Formula; Case; Theory; Remark; Longest Ti-I bond length within the adsorbate [Å]
TiI4 adsorbed on Si-terminated C54-TiSi2(111) precovered with 10.3 Cl per nm²; 1.36 nm² cell; rev-vdW-DF2; "the surface itself rearranges; the layer rearranges into a lower form than its reference; it may split as it lands; the layer has a lower arrangement that the search missed; may include a further rebuilding of the surface"; 2.56
Ti(CH3C(CH2)CH3)I3 on Al-terminated Al3Ti(110); -; rev-vdW-DF2; some starts fell apart, so it may be short-lived; 2.96